Q: What does HSE06 hybrid DFT give for BeGa2GeN4 [Pmn21]?
A: The calculated band gap is 4.01 eV.

Q: What does r²SCAN+rVV10 give for strontium bismuth nitride (Sr₃BiN) [P6₃/mmc, hexagonal]?
A: The bulk modulus is 42 GPa.

Q: What does r2SCAN meta-GGA give for TaBO4 [I41/amd] (temperature: 300, grain: 20)?
A: The lattice thermal conductivity along c at 300 K by the Boltzmann equation in r2SCAN is 51.93 W/(m K).

Q: What does anisotropic Eliashberg theory in r²SCAN give for zirconium niobium germanide (ZrNbGe) [I4/mmm, tetragonal]?
A: The superconducting temperature by anisotropic Eliashberg theory in r2SCAN is 0.2 K.

Q: What does r²SCAN+rVV10 give for CuCdMnPtO₆ [Pmmm, orthorhombic]?
A: The bulk modulus is 208 GPa.

Q: What does r²SCAN+rVV10 give for AlGeTe [R-3m, rhombohedral]?
A: The density is 4.46 g/cm³, the energy above competing phases is -36 meV/atom and the cohesive energy is 3.76 eV/atom.

Task: estimate the DFT-LDA result for the (11-22) facet of BaPdCu intermetallic [P-6m2, hexagonal].
Answer: work function 3.18 eV

Q: What does r2SCAN meta-GGA give for Li₄MgGa₂ intermetallic [R-3m, rhombohedral]?
A: The bulk modulus is 32 GPa.